| crystal | space group | case | theory | quadrupole coupling eQVzz/h of ⁹¹Zr [MHz] | field-gradient asymmetry η | net spin on the atom (in its Voronoi cell) [electrons] | net s spin on the atom (in its PAW sphere) [electrons] | net p spin on the atom (in its PAW sphere) [electrons] | net d spin on the atom (in its PAW sphere) [electrons] |
|---|---|---|---|---|---|---|---|---|---|
| monoclinic ZrO2 | P21/c | C on O's site next to La on Zr's site, charge 0, spin 1/2, on the O site with 4 Zr at a mean 2.21 Å, about C1 symmetry, nucleus: Zr with 6 O at 2.03 to 2.22 Å and 1 C at 2.54 Å, 2.54 Å from the atom with the most spin | HSE | -33.0 | 0.78 | 0.061 | 0.010 | 0.007 | 0.025 |